First-principles data

| compound | symmetry | system | method | mean outward shift of the defect site's first shell of neighbours [Å] | largest shift of a host atom [Å] |
|---|---|---|---|---|---|
| CrGaB2O6 | R-3 | neutral Ga vacancy, 40-atom cell | r2SCAN | 0.191 | 0.222 |
| La2Ir3CuAl4 intermetallic | C222 | neutral Cu-on-La antisite defect (Cu_La), 30 atoms/cell | r2SCAN | -0.046 | 0.127 |